Calculated properties

YSiBrF4 (P21/m) was studied in r2SCAN with independent particles and HSE06's gap, at 589 nm, where its birefringence at 589 nm, if that lies below the direct gap equals 0.408 and its refractive index at 589 nm, if that lies below the direct gap equals 1.70.

Ga2BP3N8 (R3, No. 146) was studied in r²SCAN, where its bulk modulus equals 242 GPa.